Simulation summary

We ran r2SCAN+rVV10 on Rb2LiTlBr5 (space group Cmc21) and found that its field gradient Vzz (Li) is 0.096 ×10²¹ V/m², its field gradient's asymmetry (Li) is 0.39, its quadrupole coupling size (Li) is 0.093 MHz, its highest NQR line (Li) is 0.048 MHz, its field gradient Vzz (Tl) is -10.1 ×10²¹ V/m² and its field gradient's asymmetry (Tl) is 1.

We ran r2SCAN+rVV10 on C7H8N2O3S (space group P-1) and found that its field gradient Vzz (S) is -18.0 ×10²¹ V/m², its field gradient's asymmetry (S) is 0.97, its quadrupole coupling size (S) is 30.3 MHz and its highest NQR line (S) is 17.4 MHz.

When ErMoB4 (space group Pbam) is calculated with r²SCAN, the field gradient Vzz (Mo) is -3.05 ×10²¹ V/m², the field gradient's asymmetry (Mo) is 0.41, the quadrupole coupling size (Mo) is 1.62 MHz and the highest NQR line (Mo) is 0.471 MHz.

When NaAgHfF6 (space group P-31c) is calculated with r²SCAN, the field gradient Vzz (Na) is 0.46 ×10²¹ V/m², the field gradient's asymmetry (Na) is 0.00, the quadrupole coupling size (Na) is 1.16 MHz, the highest NQR line (Na) is 0.579 MHz, the field gradient Vzz (Ag) is 2.55 ×10²¹ V/m² and the field gradient's asymmetry (Ag) is 0.00.

We ran r²SCAN on Mg2Cu3Ge2 (space group C2/m) and found that its field gradient Vzz (Mg) is -0.13 ×10²¹ V/m², its field gradient's asymmetry (Mg) is 0.43, its quadrupole coupling size (Mg) is 0.626 MHz, its highest NQR line (Mg) is 0.182 MHz, its field gradient Vzz (Ge) is 6.05 ×10²¹ V/m² and its field gradient's asymmetry (Ge) is 0.50.

We ran r²SCAN on VNi4Pt (space group P21/m) and found that its field gradient Vzz (V) is -1.21 ×10²¹ V/m², its field gradient's asymmetry (V) is 0.29, its quadrupole coupling size (V) is 1.52 MHz and its highest NQR line (V) is 0.322 MHz.

When Ag2MnSiSe4 (space group I-42m) is calculated with r2SCAN+rVV10, the field gradient Vzz (Si) is 0.23 ×10²¹ V/m², the field gradient's asymmetry (Si) is 0.08, the field gradient Vzz (Se) is 25.4 ×10²¹ V/m² and the field gradient's asymmetry (Se) is 0.26.

When Na4Ce3MnSe8 (space group R-3m) is calculated with r2SCAN+rVV10, the field gradient Vzz (Mn) is 0.44 ×10²¹ V/m², the field gradient's asymmetry (Mn) is 0.00, the quadrupole coupling size (Mn) is 3.53 MHz and the highest NQR line (Mn) is 1.06 MHz.

When Zr2Zn (space group Cmcm) is calculated with r²SCAN, the field gradient Vzz (Zn) is -3.00 ×10²¹ V/m², the field gradient's asymmetry (Zn) is 0.48, the quadrupole coupling size (Zn) is 8.86 MHz and the highest NQR line (Zn) is 2.55 MHz.

We ran r²SCAN on V3MoRu2 (space group Cmmm) and found that its field gradient Vzz (Mo) is 2.76 ×10²¹ V/m², its field gradient's asymmetry (Mo) is 0.02, its quadrupole coupling size (Mo) is 1.47 MHz and its highest NQR line (Mo) is 0.440 MHz.

When ZnCr2O(PO4)2 (space group Pnma) is calculated with r2SCAN+U, the field gradient Vzz (Zn) is 1.26 ×10²¹ V/m², the field gradient's asymmetry (Zn) is 0.01, the quadrupole coupling size (Zn) is 3.71 MHz and the highest NQR line (Zn) is 1.11 MHz.

We ran r²SCAN on MgPt2Cu (space group P4/mmm) and found that its field gradient Vzz (Mg) is -0.77 ×10²¹ V/m², its field gradient's asymmetry (Mg) is 0.00, its quadrupole coupling size (Mg) is 3.70 MHz, its highest NQR line (Mg) is 1.11 MHz, its field gradient Vzz (Cu) is -1.70 ×10²¹ V/m² and its field gradient's asymmetry (Cu) is 0.00.